Q: What does r2SCAN give for Fe2Co2Cu5Au3 (Cm) ((001) in-plane biaxial strain of -0.5%)?
A: The net moment is 0.8 μB per atom.

Q: What does PBEsol give for TaNbC2 (Cm)?
A: The calculated band gap is 0.0 eV.

Task: estimate the PBEsol result for Nb5W4 (P-3m1).
Answer: volume 17 Å³ per atom

Q: What does PET-OMat-S (machine-learned potential) give for Pd12AuGe3 (P4/mmm)?
A: The elastic constant C44 is 55.61 GPa, the Poisson's ratio (Hill average) is 0.381, the longitudinal speed of sound in a polycrystal is 4.248 km/s, the transverse speed of sound in a polycrystal is 1.863 km/s and the elastic Debye temperature is 251.7 K.

Task: estimate the HSE06 result for V3Al (P4/mmm).
Answer: density of states within about 0.2 eV of the Fermi level 0.469 states/eV per atom, mean Fermi velocity 3.181 10⁵ m/s and energy relative to the P63/mmc structure -77.37 meV/atom

Q: What does HSE06 give for OsAsSe (P21/c)?
A: The mean distance from the Os site to its 6 nearest neighbours is 2.463 Å.

Task: estimate the r2SCAN result for CoCu4In (F-43m) (remark: doubtful: the cells may be in different spin or electronic states, so their differences needn't come from the stated change).
Answer: net moment 0.3 μB per atom

Task: estimate the r2SCAN+D3(BJ) result for Hf3VS8 (R-3m).
Answer: net moment 0.1 μB per atom

Task: estimate the MACE-MPA-0 (machine-learned potential) result for Ti7Te (Fm-3m).
Answer: lowest optical phonon at the zone centre (negative if imaginary) -44.52 cm⁻¹

Task: estimate the LDA result for CdCrRh4Ga2 (P4/mmm).
Answer: net moment 0.0 μB per atom

Task: estimate the MACE-MPA-0 (machine-learned potential) result for In2BiSe (R-3m) (at the lattice parameters of In2BiTe).
Answer: bulk modulus 26 GPa

Q: What does r2SCAN-L give for TiTaRu2Al4 (P4mm)?
A: The density of states within about 0.2 eV of the Fermi level is 0.668 states/eV per atom.

Task: estimate the TASK result for Rb2NaTa3O9 (P-3m1) (remark: doubtful).
Answer: hole mass (harmonic mean over directions) 1.497 m_e

Task: estimate the r2SCAN result for BaAl2ZrO6 (P21/c) (at 10 GPa).
Answer: longest distance from Zr to its first shell of neighbours 2.240 Å and change in volume -6.765 %

Q: What does r2SCAN give for TiPt4Cu (F-43m)?
A: The density of states within about 0.2 eV of the Fermi level is 0.524 states/eV per atom.

Task: estimate the PBEsol result for BaSrCaPbSe4 (P-1) (atomic ordering with P2/m symmetry) (remark: doubtful: it relaxed to a cell whose proportions differ from the given one's by over 8%).
Answer: volume 30 Å³ per atom

Task: estimate the EAM (force field) result for Fe2Pd5Ni3 (C2/m).
Answer: volume 13 Å³ per atom

Q: What does r2SCAN+D3(BJ) give for Sn3VS3Se5 (P3m1)?
A: The net moment is 0.1 μB per atom.

Task: estimate the PBEsol result for pseudobrookite-type Sc2TiO5 ((001) in-plane biaxial strain of +1.6%).
Answer: mean electron mass 3.57 electron masses

Q: What does HSE12s give for NiPdSn2 (P21/m)?
A: The density of states within about 0.2 eV of the Fermi level is 0.294 states/eV per atom.

Q: What does PBEsol+DMFT give for NbMoW2Ru4Co8 (I4mm) (at 7.5 GPa)?
A: The largest lasting moment of a d shell in the paramagnet is 0.191 μB, the largest instantaneous moment of a d shell is 1.760 μB and the mass enhancement of the quasiparticles is 1.358.

Task: estimate the PBEsol+DMFT result for Hf2Nb2WC5 (R-3m).
Answer: largest lasting moment of a d shell in the paramagnet 0.000 μB, largest instantaneous moment of a d shell 1.652 μB and mass enhancement of the quasiparticles 1.024

Q: What does HSE06 give for Nb3Ru5Co4 (Pmmm)?
A: The density of states within about 0.4 eV of the Fermi level is 0.654 states/eV per atom.

Q: What does SevenNet-l3i5 (machine-learned potential) give for IrCo5 (C2/m)?
A: The lowest optical phonon at the zone centre (negative if imaginary) is 72.69 cm⁻¹.